First-principles data

Compound  Symmetry  Case  Functional  Remark  Average outward relaxation of the first-neighbor shell around the defect [Å]  Largest host-atom relaxation distance [Å]
Ga$_5$InP$_3$Sb$_3$  P1  $\mathrm{Sb_{Ga}}^{0}$ center (site 5 of 5), 24-atom cell  r2SCAN  -  0.218  0.313
In$_6$P$_2$As$_3$Sb  P1  $\mathrm{V_{P}}^{0}$ center (site 2 of 2), 24-atom cell  r2SCAN  -  -0.081  0.593
Sn$_2$GaNb$_5$  C2/c  $\mathrm{V_{Nb}}^{0}$ center (15-fold site), 32-atom cell  PBEsol  -  -0.001  0.209
PtRh$_3$  Pm$\bar{3}$m  $\mathrm{V_{Pt}}^{0}$ center, 32-atom cell  r2SCAN  -  -0.040  0.040
LiCa2ReO6  C2/m  neutral Li vacancy, 40-atom cell  r2SCAN  -  0.092  0.150
La$_2$NTe  Cccm  $\mathrm{V_{Te}}^{0}$ center, 32-atom cell  r2SCAN  -  -0.023  0.199
Ga$_2$Cu$_2$ScMg  P$\bar{3}$m1  $\mathrm{V_{Mg}}^{0}$ center, 36-atom cell  r2SCAN  -  -0.088  0.240
CoTa$_2$Ti$_2$  I4/mmm  $\mathrm{Ti_{Ta}}^{0}$ center, 25-atom cell  PBEsol  -  -0.003  0.035
ScY$_3$O  Pm$\bar{3}$m  $\mathrm{V_{Sc}}^{0}$ center, 35-atom cell  r2SCAN  -  0.016  0.082
Tl$_2$ScLaSe$_4$  P2/m  $\mathrm{V_{Sc}}^{0}$ center, 32-atom cell  r2SCAN  doubtful: the cell, or its vacuum, may be too small for this result  0.499  0.872
CaSiN2  I-42d  neutral Ca vacancy, 64-atom cell  r2SCAN  -  0.132  0.538
Zn$_3$Cd$_2$MgTe$_6$  Pmm2  $\mathrm{V_{Zn}}^{0}$ center (site 3 of 3), 24-atom cell  r2SCAN  -  -0.088  0.129